Simulation summary

Calculations on P on Ge's site next to Y on Ge's site in α-quartz GeO2 (P3121) (charge +1, spin 1/2, about C1 symmetry, nucleus: Ge with 4 O at 1.73 to 1.81 Å, 1.81 Å from the atom with the most spin) with DD-PBE0 on HSE06 geometries (remark: a lower, rearranged state exists; the isotropic part lacks core polarization) yield an a_iso(⁷³Ge) of 20.4 MHz and an anisotropic ⁷³Ge hyperfine coupling constant b (A∥ = a + 2b) of 0.52 MHz.

With r2SCAN on HSE06 geometries, we obtain for the Ga_Ge–V_Ge complex in diamond-cubic germanium (at the measured lattice, charge -2, spin 1/2, about Cs symmetry, nucleus: Ge with 4 Ge at 2.45 Å, 4.29 Å from the atom with the most spin, mean of 2 alike) (remark: probably depends on the cell's size; sensitive to the k-mesh; the isotropic part lacks core polarization) an a_iso(⁷³Ge) of -4.42 MHz and an anisotropic ⁷³Ge hyperfine coupling constant b (A∥ = a + 2b) of -1.14 MHz.